Calculated properties

With DFT-r2SCAN, we obtain for the Sc2HfNiCu2Al3(0 1 0) surface in Amm2 (film 6.0 angstroms in thickness) a mean density of states in a window of roughly ±0.2 eV centred on EF of 0.923 states/eV per atom.
With DFT (LDA), we obtain for the (010) surface of MnFe4PtNi2 in Cm (6.8 Å film) a mean density of states in a window of roughly ±0.2 eV centred on EF of 1.031 states/eV per atom, a degree of spin polarisation around EF of -46.21 % and a maximum local spin moment of 4.113 Bohr magnetons.
With DFT-r2SCAN, we obtain for the CaMg5Cu2(0 1 0) surface in Immm (film 12.3 angstroms in thickness) (remark: doubtful) a mean density of states in a window of roughly ±0.2 eV centred on EF of 0.578 states/eV per atom.
Calculations on the (010) surface of WAlO4 in Cmmm (13.3 Å film) with DFT-PBEsol yield a mean density of states in a window of roughly ±0.2 eV centred on EF of 0.356 states/eV per atom.
Calculations on the TaRh(1 0 1) surface in P4/mmm (film 18.2 angstroms in thickness) with DFT-r2SCAN yield a mean density of states in a window of roughly ±0.2 eV centred on EF of 0.722 states/eV per atom.
With DFT-PBEsol, we obtain for the (001) surface of TiAu2Zn2 in Cmcm (4.3 Å film) a mean density of states in a window of roughly ±0.2 eV centred on EF of 0.745 states/eV per atom.
With r2SCAN+D3(BJ), we obtain for the La4Ir2Rh(0 0 1) surface in C2/m (film 12.6 angstroms in thickness) a mean density of states in a window of roughly ±0.2 eV centred on EF of 0.597 states/eV per atom.
With GAM, we obtain for the Hf5ZrRu6(0 1 0) surface in Cmmm (film 20.5 angstroms in thickness) a mean density of states in a window of roughly ±0.2 eV centred on EF of 0.393 states/eV per atom.